Simulation summary

When Ti3Cu2 (space group I4/mmm) (at p = 4 GPa) is calculated with MACE-MPA-0 (machine-learned potential) (remark: without LO-TO splitting), the highest phonon wavenumber at q = 0 (without LO–TO splitting) is 264 cm-1.